When Sc substituting for Hf complexed with Si substituting for Hf in ordered Hf0.5Zr0.5O2 (Pc) (polar orthorhombic phase, Hf and Zr in alternate (001) planes, charge -1, atom: Sc with 6 O at 2.06 to 2.23 Å, part of the defect) is calculated with r2SCAN ΔSCF (remark: such values missed their lab check, which had only other elements), the core-level Sc 2p binding-energy shift (relative to Sc on Hf's site at charge -1) is -0.13 eV, the initial-state part of the Sc 2p shift (relative to Sc on Hf's site at charge -1) is -0.17 eV and the final-state (screening) part of the Sc 2p shift (relative to Sc on Hf's site at charge -1) is 0.04 eV.
When Sc substituting for Si complexed with O in an interstitial position in 4H-silicon carbide (P63mc) (4H polytype, charge -1, on the Si site with 4 C at 1.88 to 1.89 Å and the C site with 4 Si at 1.89 Å, atom: Sc with 1 O at 2.00 Å and 5 C at 2.12 to 2.90 Å, part of the defect) is calculated with PBEsol ΔSCF on r2SCAN geometries (remark: such values missed their lab check, which had only other elements), the core-level Sc 2p binding-energy shift (relative to Sc on Si's site at charge -1) is -0.30 eV.
When Sc on Hf's site next to interstitial Cu in monoclinic HfO2 (P21/c) (charge 0, atom: Sc with 7 O at 2.06 to 2.40 Å and 1 Cu at 2.44 Å, part of the defect) is calculated with r2SCAN ΔSCF (remark: such values missed their lab check, which had only other elements), the core-level Sc 2p binding-energy shift (relative to Sc on Hf's site at charge -1) is -0.09 eV, the initial-state part of the Sc 2p shift (relative to Sc on Hf's site at charge -1) is 0.06 eV and the final-state (screening) part of the Sc 2p shift (relative to Sc on Hf's site at charge -1) is -0.15 eV.
When C substituting for N complexed with Sc substituting for Al in w-aluminum nitride (charge +3, atom: Sc with 3 N at 2.03 to 2.09 Å and 1 C at 2.38 Å, part of the defect) is calculated with r2SCAN ΔSCF (remark: such values missed their lab check, which had only other elements; an unsure alignment), the core-level Sc 2p binding-energy shift (relative to Sc on Al's site at charge 0) is 1.85 eV and the initial-state part of the Sc 2p shift (relative to Sc on Al's site at charge 0) is 2.16 eV.
When Mg substituting for Sc complexed with the O vacancy in cubic scandium oxide (Ia-3) (charge -1, on the Sc site with 6 O at 2.12 Å, atom: Sc with 5 O at 2.07 to 2.17 Å, 2.1 Å from the defect) is calculated with r2SCAN ΔSCF (remark: such values missed their lab check, which had only other elements), the core-level Sc 2p binding-energy shift (relative to the same site in the perfect crystal) is -1.67 eV, the core-level Sc 2p binding-energy shift (relative to the mean over Sc's sites in the perfect crystal) is -1.69 eV, the initial-state part of the Sc 2p shift (relative to the same site in the perfect crystal) is -0.66 eV and the final-state (screening) part of the Sc 2p shift (relative to the same site in the perfect crystal) is -1.01 eV.